Simulation summary

1. InGa2Al2As5 [I-4m2]: PBE+D3(BJ) electron band mass 0.05 m_e
2. ordered SnS1.75Te0.25 [P3m1], (0001)-plane biaxial strain: +3%: PBE+D3(BJ) density of electronic states g(E) within roughly 0.4 eV on either side of the Fermi level 0.145 states/eV per atom, E_strain 16.14 meV per atom, avg. in-plane stress (+ = tension) 3.555 GPa
3. YLuCl6 [C2], -1% [100] uniaxial strain: PBE+D3(BJ) lowest optical phonon frequency at Γ (imaginary shown as negative) 49.14 cm-1
4. CrCl3, 2D sheet, ε_biax = +1.5% in plane: LDA theoretical energy band gap 1.52 eV
5. rock-salt LuSe [Fm-3m]: PBEsol K0 94 GPa
6. MnZn [Pm-3m], with the lattice vectors of AgZn: PBEsol net magnetic moment μ 1.75 μB/atom
7. FeCo2Ni [P4/mmm], +2.4% biaxial strain in the (001) plane: PBEsol strain perpendicular to the (001) plane -2.858 %
8. GeP, 2D sheet, ε_biax = +2.25% in plane: PBEsol (remark: without LO-TO splitting) ω_max(Γ) 358 cm-1
9. K2BiSbO6 [R3], -4.5% (10-10) biaxial strain, out-of-plane dimension fixed: PBE0@PBE theoretical direct band gap 4.072 eV
10. Ag3SnP7 [P21/m]: GLLB-SC electron band mass 0.34 m_e
11. Zr2Pd3AlCl2 [I-4m2], under 0.5 GPa: LDA density of electronic states g(E) within roughly 0.2 eV on either side of the Fermi level 0.554 states/eV per atom
12. AgBiO2 [R-3m], (0001)-plane biaxial strain: +0.5%: PBE+D3(BJ) theoretical direct band gap 2.010 eV
13. ZnSbAsO [P4/nmm]: LDA volume 16.5 Å³ per atom
14. Ti3Ni3Ga2B [Amm2], (001)-plane biaxial strain: +2%: LDA density of electronic states g(E) within roughly 0.2 eV on either side of the Fermi level 0.799 states/eV per atom
15. Ge2ZrO6 [Immm]: PBEsol lowest optical phonon frequency at Γ (imaginary shown as negative) -373.7 cm-1
16. ZrSnSe4, sheet, +1% uniaxial strain in its plane, at right angles to a shortest lattice vector: PET-OMat-S (machine-learned potential) E_strain 0.588 meV per atom, σ2D (uniaxial, tensile positive) 0.443 N/m
17. VPt3S8 [P2/m]: PBE+D3(BJ) mean bond length between the S site and its 3 nearest neighbours 2.389 Å
18. Hf2TaC3 [P-3m1]: MS2 E_form -0.90 eV per atom
19. WTiS3Se, 2D sheet: PBEsol E_form -0.93 eV per atom
20. MgB2Cl8 [P-3m1]: SevenNet-0+D3(BJ) (machine-learned potential) (remark: without LO-TO splitting) ω_max(Γ) 748 cm-1
21. ordered MgS0.2Te0.8 [R3m]: LDA electron band mass 0.23 m_e
22. Ga2AlP2As [P3m1]: optB88-vdW theoretical energy band gap 1.05 eV
23. CdZn4Te5 [I-4m2]: MACE-MPA-0 (machine-learned potential) E_form -0.49 eV per atom
24. HfSiZr2O8 [I-42m], on the lattice of HfTiZr2O8: PBEsol ⟨dNN⟩ 1.902 Å, mean bond length between the Si site and its 4 nearest neighbours 1.689 Å